HSE06 predicts that amorphous Al50Si38La12 oxynitride with 35% N (remark: a learned potential made the glass) has a calculated gap with tail states of 4.31 eV.

HSE06 predicts that melt-quenched amorphous SiAlLaOxNy (Si:Al:La = 70:24:6, O:N = 84:16) (remark: a learned potential made the glass) has a calculated gap with tail states of 4.85 eV.

HSE06 gives melt-quenched amorphous Al0.6Si0.4O1.7 (remark: a learned potential made the glass) a calculated gap with tail states of 5.59 eV.

HSE06 predicts that melt-quenched amorphous MgSiOxNy (Mg:Si = 50:50, O:N = 62:38) (remark: a learned potential made the glass) has a calculated gap with tail states of 4.09 eV.